Computed values

* SnSiGe₂ (Pm): WC calculated gap between filled and empty levels 0.046 eV
* AlInPSb (P3m1), neutral Al-site vacancy, 36-atom host supercell: DFT-PBEsol calculated gap between filled and empty levels 0.000 eV
* In3GaAs4 (R3m), Sb substituting for As (site 4 of 4), 1 in 16: B3LYP calculated gap between filled and empty levels 0.000 eV
* AlIn₄As₂Sb₃ (Cm), neutral native Al interstitial, 30-atom host supercell: DFT-PBEsol calculated gap between filled and empty levels 0.000 eV